Cu in place of one Ti atom 5.1 Å below the Si/Ti-terminated TiSi(210) surface, axes b < c < a by rev-vdW-DF2 => Cu height above the topmost atoms of the clean surface -5.20 Å, off-site relaxation distance of copper 0.13 Å, Cu–Si nearest-neighbour distance 2.44 Å, net charge on copper (Bader partitioning) -0.01 e, greatest distance moved by a host atom 0.06 Å